First-principles data

Crystal & System & Theory & Remark & Smallest bond length d(Si–Br) [Å] & Longest Si–Br bond [Å] & Si–Ir bond length to the surface [Å] & Vertical position with respect to the top non-H surface atom prior to adsorption [Å] \\
\hline
bare Ir(111) & Si atom (bonded to 4 Br, and to Ir of the surface) of intact adsorbed SiBr4, coverage 0.98 per nm² & r2SCAN+rVV10 & at best metastable, as a reacted form is lower & 2.29 & 2.53 & 2.34 & 2.4 \\